compound  functional  adsorption energy of oxygen on increasing the coverage from 1/2 to 1 ML [eV]  energy cost of switching the first and second atomic layers with O on the surface [eV per atom]
chemisorbed O on 1 ML Re/Mo(110) strained by +1%  the mean of r²SCAN and BEEF-vdW  -2.70  -0.28